DFT results

An O atom (bonded to 1 Ga and 2 Zn; 3.85 Å from the defect) at an O vacancy (charge +2; the missing O was bonded to 1 Ga and 3 Zn; nearest metals Zn at 2.3 Å, Zn at 2.8 Å, Zn at 3.3 Å, Zn at 3.3 Å and Zn at 3.6 Å) in amorphous Ga-Zn oxide (Ga:Zn = 1:2) was studied in DFT-r2SCAN (remark: not checked against measurements; a learned potential made the glass; includes a lasting rearrangement of the glass; without the cell's charged background, about 0.2 eV higher per unit of positive charge; with the core hole its sign may differ), where its O 1s BE shift (initial state only) vs. mean O BE of the defect-free film equals -0.13 eV and its change in the atom's initial-state O 1s binding energy on introducing the defect equals 0.28 eV.
Within DFT-r2SCAN, an O vacancy in the interfacial region of orthorhombic HfO2(100) on amorphous SiO2 (0.3 Å into the orthorhombic HfO2 from interface 2, at a site bonded to 2 Hf + 1 Si, Fermi level at the VBM of orthorhombic HfO2, against O2 molecules) (remark: one site in one model; the defect moves or rebonds away from this site; not converged with the cell's size; not checked against measurements) is found to have a ΔEf, charge state +2 of -0.20 eV.
oxygen vacancy near the Al2O3/Ge(001) interface (0.6 Å into the amorphous Al2O3 from interface 2, the lower (001) face of Ge against Al2O3, at a site bonded to 1 Al + 2 Ge, Fermi level at the VBM of Ge, against O2 molecules) was studied in HISS (remark: one site in one model; not checked against measurements), where its ΔEf, charge state 0 equals 3.88 eV and its ΔEf, charge state -1 equals 5.72 eV.
iPrOH adsorbed on chlorinated rutile TiO2(110), with 2.6 terminal Cl and 2.6 bridging Cl per nm² (coverage 0.87 per nm², intact) was studied in r²SCAN+rVV10, where its surface deformation energy equals 0.44 eV, its adsorbate distortion energy equals 0.11 eV, its adsorbate-surface interaction energy relative to the deformed fragments equals -2.20 eV and its ΔEc,nl on adsorption (nonlocal dispersion term) equals -0.44 eV.
An O atom (neighbours Ga at 1.89 Å (which has 4 O), Ga at 1.97 Å (4 O), In at 2.23 Å (6 O), In at 2.43 Å (5 O); 3.97 Å from the defect) at an O vacancy (charge +2; the missing O was bonded to 2 In and 2 Ga; nearest metals Ga at 2.0 Å, Ga at 2.1 Å, In at 2.6 Å, In at 2.7 Å and In at 3.6 Å) in amorphous In-Ga mixed oxide with a molar In-to-Ga ratio of 3:1 was studied in LAK with a full core hole on r²SCAN geometries (remark: such values missed their lab check; a learned potential made the glass), where its ΔE_onset (O K-edge XAS, relative to the same atom without the defect) equals 0.28 eV and its O K-edge XAS spectral centroid relative to that of the same atom in the absence of the defect equals -0.22 eV.
Within DFT-r2SCAN, wurtzite-structure GaN containing 16.7 at.% calcium and 16.7 at.% zirconium relative to total cations (single-domain (0001) epitaxial film, +2% biaxial strain, alloy modeled by one Ga32Ca8Zr8N48 SQS) (remark: not checked against measurements) is found to have a stress-form piezoelectric constant (e33) of 1.83 C/m2, a stress-form piezoelectric constant (e31) of -0.35 C/m2, a stress-form piezoelectric constant (e15) of -0.15 C/m2 and a substrate-clamped piezoelectric coefficient (e31,f) of -1.32 C/m2.
Within LAK ΔSCF on r²SCAN geometries, a hydroxyl's O at interstitial H (charge +1) in a-InGaZnO4 obtained at a quenching rate of 270 K ps⁻¹ (remark: a learned potential made the glass; some sites include a lasting rearrangement of the glass) is found to have a dispersion (1 s.d.) of oxygen 1s core-level shifts among 36 sites of 0.48 eV.
The reaction Ti-O + HF → Ti-F + H-O of one molecule with one Ti-O bond in SrTiO3 glass (at a representative 1.8 Å Ti–O bond, attacked Ti coordinated by 4 O, leaving O by 1 Ti and 3 Sr at 109°, 114° and 124° to the bond) was studied in r²SCAN+rVV10 (remark: this method missed its lab check on reaction energies; a learned potential made the glass; other bonds change too; the search is unsure in glasses with a metal; the molecule falls apart with no barrier; the attacked bond doesn't fully break), where its Gibbs free energy of reaction at 25 °C with each gas at 1 bar equals -0.41 eV, its Gibbs free energy of reaction at 400 °C with each gas at 1 bar equals 0.18 eV and its Gibbs free energy of reaction at 900 °C with each gas at 1 bar equals 0.94 eV.
Within DD-PBE0 on HSE06 geometries, a substitutional W impurity at the Ga site in β-Ga2O3 (space group C2/m) (charge +1, spin 1, on the Ga site with 6 O at a mean 2.00 Å, about C1 symmetry, nucleus: Ga with 6 O at 1.91 to 2.13 Å, 3.13 Å from the atom with the most spin) is found to have a ⁶⁹Ga quadrupole coupling constant of 9.61 MHz and a ∫(ρ↑ − ρ↓) dV over the atom's Voronoi cell of 0.012 electrons.
An N atom (bonded to 2 C and Zr; N-C 1.45 Å, N-Zr 2.06 Å) of intact adsorbed Zr(NEtMe)4 on bare Cu(111) slab (surface coverage 0.67 nm⁻²) was studied in PBEsol ΔSCF on r²SCAN+rVV10 geometries (remark: its lab check passed, but had no case like this), where its N 1s BE (vs. EF, one-point calibration to experiment) equals 397.96 eV.
Within RPBE + defect scattering theory, a defect pair of an Al monovacancy and an O interstitial defect in Al3Zr4 (space group P6/mmm) (remark: not checked against measurements) is found to have an average residual resistivity per at.% over crystal directions, dilute limit of 34.6 μΩ cm per at.%.
antipolar Pbca-ZrO2 with 3.12% of the host cations replaced by germanium and 3.12% by titanium (0 GPa, Zr30GeTiO64 quasirandom supercell, single configuration) was studied in HSE06 on r²SCAN+rVV10 geometries (remark: not checked against measurements), where its relative energy with respect to the ferroelectric Pca2_1 phase equals 12.9 meV per formula unit.